Simulation summary

Task: estimate the r²SCAN result for an undercoordinated Si site (one dangling bond, back bonds to Ge, O and Si) with additional bromine near the interface of HfO2/SiO2 on (001)-oriented Si0.75Ge0.25 pseudomorphically strained to Si (d = 0.6 Å into Si0.75Ge0.25, measured from interface 1 (SiO2 on the upper (001) face of Si0.75Ge0.25)) (remark: one site in one model; shallow levels aren't counted; a lower structure may be missing).
Answer: q (E_VBM ≤ EF ≤ E_CBM, Si0.75Ge0.25) 0.00 e

Task: estimate the HISS result for a Si dangling bond (backed by three O) with added F near the interface of SiO2 on Si0.75Ge0.25(110) strained to Si (4.3 Å into the amorphous SiO2 from interface 2) (remark: one site in one model; shallow levels aren't counted; a lower structure may be missing).
Answer: q (E_VBM ≤ EF ≤ E_CBM, Si0.75Ge0.25) 0.00 e